Within DFT-PBEsol, CrAgBaTe3 (space group P21/m, #11) is found to have a largest atomic spin magnetic moment of 3.093 μB. Within r²SCAN+rVV10, a (010)-oriented surface of SnCu2MgSe4 (space group Pmn21, #31) (14.0 Å thick) is found to have a work function Φ of 5.3 eV. A freestanding sheet of ordered Sn0.8Ge0.2S0.2Se1.8 (space group Cm, #8) (2 layers thick) was studied in HSE06+D3(BJ) (remark: doubtful), where its ionization energy equals 6.4 eV. A (110)-oriented surface of Pt3Sb2 (space group Ibam, #72) (22.3 Å thick) was studied in DFT (LDA) (remark: doubtful: it includes the strain energy of another functional's geometry), where its E_surf equals 1.8 J/m². The (010) surface of Ag5Cu (space group Amm2) (7.0 Å film) was studied in DFT-HSE06, where its calculated energy band gap equals 0.0 eV. Within DFT-HSE06, P substituting for O (site 1 of 7) in Y3TaO7 (space group P-1) (1 in 28) is found to have a substitution energy of 6.6 eV. Mn_Zr in ZrCo2Si2 (space group I4/mmm, #139) (1 in every 5 substituted) was studied in DFT (LDA), where its density of states N(E) averaged over approximately E_F ± 0.4 eV equals 0.596 states/eV per atom, its spin polarisation near the Fermi level equals -2.53 %, its total magnetization of the cell equals 3.92 μB and its largest atomic spin magnetic moment equals 3.707 μB. Within optPBE-vdW, Co2RhHf3 (space group Cmmm, #65) is found to have a density of states N(E) averaged over approximately E_F ± 0.2 eV of 1.047 states/eV per atom. Within DFT-PBEsol, a (11-20)-oriented surface of Zn2SrP2 (space group P-3m1, #164) (4.0 Å thick) is found to have an electron affinity (EA) of 2.6 eV. Within mBEEF, a (100) thin film of Zn4Ni2Y (thickness ≈ 10 Å, indices referred to the ordered cell, Hg substituted for the outermost Zn) (remark: doubtful) is found to have a density of states N(E) averaged over approximately E_F ± 0.2 eV of 0.609 states/eV per atom. W6Ta (space group I4/mmm, #139) was studied in r²SCAN+SOC, where its average volume per atom equals 16 Å3/atom. V_Ga (q = 0) (site 4 of 4) in Ga9ZrSc2 (space group P4/mmm, #123) (supercell size: 24 atoms, reference: pure elements) was studied in DFT-PBEsol (remark: doubtful), where its defect formation energy equals 0.7 eV. Within DFT-r2SCAN, Si_C in Zn2Ru2LaC (space group P4/mmm, #123) (1 in every 4 substituted) is found to have a cell parameter a of 4.207 angstrom, a lattice constant c of 5.634 angstrom, a mean distance between the dopant and its 4 nearest neighbours of 2.290 angstrom and an atomic volume change ΔΩ/Ω_0 of 4.908 %. Within vdW-DF2, a (100)-oriented surface of AgCa5 (space group C2/m, #12) (12.1 Å thick) (remark: doubtful) is found to have a density of states N(E) averaged over approximately E_F ± 0.2 eV of 1.060 states/eV per atom. Hf3NaO6 (space group Cm, #8) was studied in vdW-DF, where its calculated energy band gap equals 0.0 eV. C_O (next to 2 Mg and 2 Ti) in pseudobrookite-type Ti2MgO5 (1 in every 30 substituted) was studied in optB88-vdW (remark: doubtful: it includes the strain energy of another functional's geometry), where its substitution energy equals 9.2 eV. V_O (q = 0) (site 3 of 4) in Zr2PbBaO6 (space group Cm, #8) (supercell size: 30 atoms, reference: pure elements) was studied in DFT-r2SCAN, where its defect formation energy equals 5.4 eV. Li_Cu in CuIr7 (space group Fm-3m, #225) (1 in every 4 substituted) was studied in vdW-DF-cx (remark: doubtful: it includes the strain energy of another functional's geometry), where its substitution energy equals -1.0 eV. Within DFT-r2SCAN, Mn2Fe2CoPd2Ni (space group Fmmm) is found to have a total magnetic moment per atom of 2.1 Bohr magnetons per atom. Within DFT-HSE06, Cd3S2O (space group Cc, #9) is found to have an E_mix (ref. CdO and CdS, both P63mc) of 33.71 meV atom⁻¹. Within DFT-r2SCAN, P_O (site 3 of 4) in Nb2Li6O7 (space group P-1, #2) (7.14% P substitution) is found to have a cell parameter a of 5.356 angstrom, a b-axis lattice constant of 5.347 angstrom, a lattice constant c of 6.157 angstrom, a mean distance between the dopant and its 6 nearest neighbours of 2.388 angstrom and an atomic volume change ΔΩ/Ω_0 of 5.996 %. Within rMS-RPBEl, a (001)-oriented surface of La3GeS2 (space group Immm, #71) (6.3 Å thick) is found to have a work function Φ of 2.0 eV. Within DFT-PBEsol, V_Sc (q = 0) in ScBaP (space group P4/nmm, #129) (supercell size: 24 atoms, reference: pure elements) is found to have a defect formation energy of 1.2 eV. Within DFT-PBEsol, a neutral S vacancy (next to 2 Cd and 2 Zn) in CdZn3STe3 (space group Pm) (32-atom cell, from the pure elements) is found to have a defect formation energy of 3.1 eV.